First-principles data

crystal & symmetry & system & method & remark & result \\
\hline
monoclinic HfO2(001) on amorphous SiO2 & - & Hf atom (bonded to 7 O at 2.04 to 2.48 Å; 2.5 Å from the defect's centre; 1.5 Å into the monoclinic HfO2 from the interface) at an O vacancy (charge +2; 0.2 Å into the monoclinic HfO2 from the interface) in a stack & PBEsol ΔSCF on HSE06 geometries & atoms' shifts narrowly missed their lab check; one small model of the interface; includes a wider rearrangement of the stack; atoms move off their sites; the defect has rebonded away from its first site; not converged with the cell's size; the frozen core made Hf's shifts 21% too large in test molecules & Hf 4f core-level shift relative to the same atom in the defect-free structure 0.66 eV; Hf 4f chemical shift due to initial-state effects, relative to the same atom in the defect-free system 0.72 eV; Hf 4f chemical shift due to final-state effects, relative to the same atom in the defect-free system -0.06 eV \\
monoclinic HfO2 & P2_1/c & nickel in an interstitial position (Ni_i), charge 0, atom: Hf with 7 O at 2.05 to 2.32 Å and 1 Ni at 2.59 Å, 2.6 Å from the defect & HSE06 ΔSCF on r²SCAN geometries & such values missed their lab check, which had only other elements; the frozen core may make Hf's shifts 10 to 20% too large & Hf 4f BE shift vs. pristine crystal -0.50 eV \\
amorphous HfO2 film with TiN(001) top and bottom electrodes and 5.2 × 10¹⁴ cm⁻² of extra oxygen & - & Hf atom (bonded to 7 O at 2.03 to 2.82 Å; 3.0 Å from the defect's centre; 2.8 Å into the amorphous HfO2 from the electrode's outer plane) at F on N's site (in the electrode's outer plane) in a stack & PBEsol ΔSCF on r²SCAN geometries & atoms' shifts narrowly missed their lab check; one small model of the interface; the stack has a lower, rebuilt form; includes a wider rearrangement of the stack; atoms move off their sites; the frozen core made Hf's shifts 21% too large in test molecules & Hf 4f core-level shift relative to the same atom in the defect-free structure 0.01 eV; Hf 4f chemical shift due to initial-state effects, relative to the same atom in the defect-free system 0.10 eV; Hf 4f chemical shift due to final-state effects, relative to the same atom in the defect-free system -0.09 eV \\
amorphous HfO2 on amorphous Al2O3 & - & Hf atom (bonded to 7 O at 2.03 to 2.40 Å; 0.6 Å into the amorphous HfO2 from the interface) in a stack & HSE06 ΔSCF & atoms' shifts narrowly missed their lab check; one small model of the interface; the frozen core made Hf's shifts 21% too large in test molecules & Hf 4f binding energy shift relative to the average inside the amorphous HfO2 0.16 eV \\